{"formula": "NbIBr2Cl", "sg": "P-1", "xc": "r²SCAN", "mean atomic volume [Å³ per atom]": 33}
{"formula": "Cu₃Sr₂O₄Br₂", "sg": "I4/mmm, #139", "xc": "GGA-PBE", "site magnetic moment (max.) [μ_B]": 0.51, "μ0M [T]": 0.00, "absolute spin polarisation at the Fermi level [%]": 0.0, "energy of the lowest non-ferromagnetic order relative to the ferromagnetic state [meV per magnetic atom]": -10}
{"formula": "Co₂Na₂O₅", "sg": "Ccc2, #37", "xc": "r2SCAN+U", "mean atomic volume [Å³ per atom]": 16}
{"formula": "IrLuGd₂S₆", "sg": "P2₁/c, #14", "xc": "the learned potential PET-OMATPES, at its own relaxed structure and not DFT's", "average atomic volume at the MLIP-relaxed geometry [Å³ per atom]": 20.82, "formation energy of the structure optimised solely with a machine-learnt potential [eV atom⁻¹]": -1.825, "ML-potential energy above competing phases at the potential's own optimised structure [meV atom⁻¹]": 68}